With B3LYP-D4/C-PCM with 12 explicit outer waters, we obtain for [Co(C$_{3}$H$_{3}$N$_{2}$)(H$_{2}$O)$_{5}$]2+ in water (octahedral, quintet, ligand bound by 1 ring N; ligand, in any protonation state: imidazole) (remark: a ligand is largely a radical, so the oxidation state is only formal) a mean bond length from Co to the ligand's ring N of 2.113 Å, a mean bond length from Co to water of 2.144 Å, a number of hydrogen bonds donated to the outer waters of 9 and a number of hydrogen bonds accepted from the outer waters of 3. Calculations on aqueous [Co(CHN4)(H2O)5]⁺ (octahedral, quartet, ligand bound by 1 ring N; ligand, in any protonation state: tetrazolate) with B3LYP-D4/C-PCM with 12 explicit outer waters yield a mean bond length from Co to the ligand's ring N of 2.128 Å, a mean bond length from Co to water of 2.152 Å, a number of hydrogen bonds donated to the outer waters of 10 and a number of hydrogen bonds accepted from the outer waters of 6.